At the r2SCAN+rVV10 level, SF6 adsorbed on H-terminated Si(111), with one H on each top Si atom (0.87 intact molecules per nm²) shows a closest nonbonded contact between adsorbate F and surface H of 2.82 Å and a largest Δr(S–F) upon adsorption of 0.002 Å.